Calculated properties

Within DFT-PBEsol, AuInSTe (space group Cc) (remark: doubtful) is found to have a m_h* (harmonic average over directions) of 0.608 m0.
ordered Ba0.5Ca0.5InAlTe4 (space group P422) (-1% (001) biaxial strain) was studied in DFT (r2SCAN), where its lattice parameter a equals 8.366 Å, its lattice parameter c equals 7.075 Å, its mass density equals 4.969 g cm⁻³, its mean nearest-neighbour distance equals 2.792 Å, its shortest center-to-vertex distance in the In coordination polyhedron equals 2.815 Å and its first-shell In bond distance (max.) equals 2.815 Å.
BaSr2ZrAl2O9 (space group P-3m1) was studied in DFT (r2SCAN), where its lowest q = 0 optical phonon frequency ν_opt (minus sign if imaginary) equals 109.3 cm⁻¹.
beta-Al2TiO5 was studied in GLLB-SC, where its theoretical direct gap E_g,dir equals 5.358 eV.